According to r²SCAN, against HSE06's band edges, an interstitial hydrogen atom in Mg$_{13}$TeS$_{12}$ (C2/m, #12) has a donor level below the CBM of 1.03 eV, an acceptor energy level E$_A$ measured from the top of the valence band of 0.89 eV, a deepest defect transition level, from the nearer of the VBM and CBM of 0.89 eV and an E$_f$(H_i⁺, E$_F$ = E$_{VBM}$) of 1.34 eV.

According to r²SCAN+rVV10, RhSiSe$_3$ (R$\bar{3}$, #148) has a cell volume per atom of 21 Å3/atom.

At the r²SCAN+rVV10 level, Al$_4$Ge$_9$SiO$_{26}$ (P1, #1) shows a cell volume per atom of 9 Å3/atom.

At the vdW-DF3-opt2 level, PbSnSe$_2$ (Cm, #8) shows a cell volume per atom of 28 Å3/atom.